formula & system & functional & on-site IFC of Ni (softest axis) [eV/Å²] & on-site force constant of Ni along the intermediate principal axis [eV/Å²] & maximum principal value of the onsite force-constant tensor Φ$_{ii}$ of the nickel atom [eV/Å²] \\
\hline
w-AlN & Ni on the Al site, -1 charge state with 2 unpaired e⁻ & r2SCAN meta-GGA & 10.7 & 11.8 & 12.1 \\